First-principles data

We ran RPBE//rev-vdW-DF2 on *CH3CHCH2 → *CH3CHCH + *H on the Al/Sc-terminated Al3Sc(111) facet (remark: not checked against measurements) and found that its energy of reaction with all species adsorbed separately is 0.00 eV.